Calculated properties

With HSE06, we obtain for Hg5I2 (C2/m) a computed Eg (direct) of 1.37 eV and a computed energy gap including spin-orbit interaction of 0.80 eV.

With r2SCAN, we obtain for CuAs2O6 (C2/m) a maximum local moment m_max of 0.73 μ_B, a μ_0M_s of 0.00 T and an E(lowest non-FM order) − E(FM) of -13 meV per magnetic atom.

Calculations on HfNbB4 (Immm) with r2SCAN yield a mass density of 9.13 g/cm^3, an energy relative to competing phases of -3 meV atom⁻¹, an atomisation energy per atom of 7.18 eV per atom and a total density of states (TDOS) at EF of 0.23 per eV per atom.

Calculations on La2YNi (Pnma) with r2SCAN yield a formation energy of -0.16 eV per atom.

Calculations on UCoSn (P-62m) with r2SCAN yield a mass density of 11.71 g/cm^3, an energy relative to competing phases of -3 meV atom⁻¹, an atomisation energy per atom of 4.69 eV per atom and a total density of states (TDOS) at EF of 0.50 per eV per atom.

With r2SCAN, we obtain for Fe2Pt3Al (Cmmm) a shear modulus G of 88 GPa and a tensile modulus of 231 GPa.

With DD-r2SCANH with spin-orbit coupling, we obtain for In5P3S3 (Pmm2) an Eg^dir − Eg (DD-r2SCANH) of 0.00 eV.

With r2SCAN+rVV10, we obtain for ZrSbSe (C2/m) a computed Eg of 0.00 eV.

Calculations on Co6Si2B (P-62m) with r2SCAN yield a computed Eg of 0.00 eV.

Calculations on Tb2SeF4 (R-3m) with HSE06 (remark: 4f levels left out) yield a computed Eg of 4.33 eV.

Calculations on NiHfBr6 (P-31c) with r2SCAN+rVV10 yield a maximum local moment m_max of 1.54 μ_B, a μ_0M_s of 0.00 T and an E(lowest non-FM order) − E(FM) of -3 meV per magnetic atom.

Calculations on the (100) facet of antiperovskite Ca3PbO with r2SCAN (remark: may be polar) yield a surface energy σ of 1.03 J m-2.

Calculations on Sr2GeTe2S2 (P2_1/m) with r2SCAN+rVV10 yield an elongation of the equilibrium morphology of 1.07, a flatness of the Wulff construction of 1.223, a percentage of total facet area from the dominant form in the equilibrium morphology of 39 %, an average surface energy γ_avg of the Wulff particle of 0.41 J m-2, a formation energy of a 5-nanometer particle of -1.325 eV per atom and a Wulff crystal sphericity of 0.88.

With r2SCAN+rVV10, we obtain for LaPdGa6 (P4/mmm) an elongation of the equilibrium morphology of 1.04, a flatness of the Wulff construction of 1, a percentage of total facet area from the dominant form in the equilibrium morphology of 42 %, an average surface energy γ_avg of the Wulff particle of 1.168 J m-2, a formation energy of a 5-nanometer particle of -0.417 eV per atom and a Wulff crystal sphericity of 0.95.

Calculations on Co3Pt2Ga8 (Cmmm) with r2SCAN yield a mass density of 9.65 g/cm^3, an energy relative to competing phases of 44 meV atom⁻¹, an atomisation energy per atom of 4.06 eV per atom and a total density of states (TDOS) at EF of 0.29 per eV per atom.

Calculations on HfV3C (Pnma) with r2SCAN yield a magnetic moment of 0.00 μB/atom.